1. TaWMo3 [Cm, No. 8]: EAM (force field) lowest optical phonon at the zone centre (negative if imaginary) 101.9 cm⁻¹
2. HfZrW2Ag2 [Imma]: BEEF-vdW (remark: doubtful: it includes the strain energy of another functional's geometry) energy of mixing from HfWAg and ZrWAg in the P4/nmm structure 11.92 meV/atom
3. HfSn2Se6 [P-31m, No. 162], sheet, 2-layer stack: DFT-PBEsol electron affinity 5.8 eV
4. Ti2Si2MoC5 [P3m1, No. 156], Pt(Ti) (site 1 of 2), on 1 of 8 sublattice sites: rMS-RPBEl (remark: doubtful: it includes the strain energy of another functional's geometry) substitution energy 2.1 eV
5. CoCu2Al (11-20) [R3m, No. 160], film thickness 7.8 Å: DFT-PBEsol surface energy 1.8 J/m2
6. Sc2AgGa2 (010) [C2/m, No. 12], film thickness 8.5 Å: rMS-RPBEl work function 3.8 eV
7. Ge5Si (10-10) [P-62m, No. 189], H-terminated 11.9 Å slab: DFT-r2SCAN electron affinity 3.4 eV
8. Ti3Fe2Pd (110) [P4/mmm, No. 123], film thickness 4.1 Å: PBEsol+DMFT calculated band gap 0.0 eV
9. Zr2PdGe2 [P4/mbm]: DFT-PBEsol formation energy -0.9 eV/atom
10. ordered CsUO3Br0.5Cl0.5 [Pm, No. 6]: DFT-PBEsol shear modulus (Hill average) 13.92 GPa, Young's modulus (Hill average) 35.07 GPa, highest zone-centre vibration of the computed cell 846.5 cm⁻¹, energy of mixing from CsUO3Cl and CsUO3Br in the P21/m structure 0.838 meV/atom, Poisson's ratio (Hill average) 0.259, longitudinal speed of sound in a polycrystal 2.733 km/s
11. tin disulfide (SnS2) [I41/amd, No. 141], Ca(Sn), on 1 of 8 sublattice sites: DFT-PBEsol lattice constant a 7.345 Å, lattice constant c 10.70 Å, mean distance from the doped site to its 6 nearest neighbours 2.806 Å, change in volume per atom 3.560 %
12. CoAgAl2 (100) [I-4m2, No. 119], film thickness 11.0 Å: DFT (LDA) work function 4.2 eV